Calculated properties

| Compound | Case | Theory | Remark | Summed spin population Σρ(Ca) [electrons] | Summed spin population Σρ(Cd) [electrons] | Summed spin population Σρ(Ga) [electrons] | Summed spin population Σρ(N) [electrons] |
|---|---|---|---|---|---|---|---|
| GaN | defect pair of a Ca substitutional on Ga and a Cd substitutional on Ga, charge state +1, total spin 3/2, approximate point group C1 | r2SCAN on HSE06 geometries | a state with opposed spins is lower; the ground state is unsure | 0.06 | 0.06 | -0.08 | 2.96 |